DFT results

Calculations on an O atom (bonded to 1 In, 1 Ga and 1 Zn at 1.87 to 2.01 Å) in reduced-density amorphous InGaZnO₄ (ρ = 5.53 g cm⁻³) (defect-free, quenched sample 4) with r2SCAN with semicore states (remark: such values missed their lab check; a learned potential made the glass) yield a ¹⁷O quadrupolar coupling constant C_Q of 5.74 MHz.